Calculated properties

| compound | case | method | shortest bond from adsorbate C to surface Ir [Å] | shortest bond from adsorbate O to surface Ir [Å] | C-H bond length within the adsorbate [Å] | C-O bond length within the adsorbate [Å] |
|---|---|---|---|---|---|---|
| HCO/Ir(111) with 1.9 acac nm⁻² preadsorbed | 1.61 nm² cell, acac: acetylacetonate | rev-vdW-DF2 | 1.94 | 2.18 | 1.11 | 1.27 |